DFT results

[DFT (r2SCAN)] BaAuSn3 (No. 107): mean phonon frequency (Ba) = 67 cm-1, mean phonon frequency (Au) = 73 cm-1, mean phonon frequency (Sn) = 106 cm-1
[DFT (r2SCAN)] Zr4Fe2N (No. 227): mean phonon frequency (Zr) = 173 cm-1, mean phonon frequency (Fe) = 162 cm-1, mean phonon frequency (N) = 462 cm-1
[r2SCAN+rVV10] ordered Hg0.75Cd0.25S (No. 31): mean phonon frequency = 154 cm-1, Debye temperature of the mean phonon frequency = 295 K, widest phonon gap = 76 cm-1, zero point energy = 28.6 meV/atom, isochoric specific heat at 298 K = 0.222 J/(g K)
[r2SCAN+U] Ni3Mo2O8(TeO3) (C2/m): mean phonon frequency (Ni) = 221 cm-1, mean phonon frequency (Mo) = 289 cm-1, mean phonon frequency (Te) = 187 cm-1, mean phonon frequency (O) = 454 cm-1